DFT results

Compound	Space group	Theory	Remark	Pugh's ratio B/G	Longitudinal wave speed c$_{L}$ [km/s]	v$_{t}$ [km/s]	Mean sound velocity v$_{m}$ [km/s]	T$_{D}$ [K]	Glass limit of κ$_{lat}$ [W/m-K]
Hf3Rh4Ge2Si2	Immm	r²SCAN	metallic, and in good metals electrons carry most of the heat	2.14	5.39	2.89	3.23	384	0.99